Computed values

PBEsol+SOC run on Ca4P2IBr (P2/m) finished: hole effective mass mh* harmonically averaged over directions = 0.654 mₑ, shear modulus (VRH average) = 22.91 GPa, Young's modulus E in the Hill approximation = 57.02 GPa, isotropic Poisson ratio (VRH) = 0.244, isotropic aggregate VP = 4.568 km s⁻¹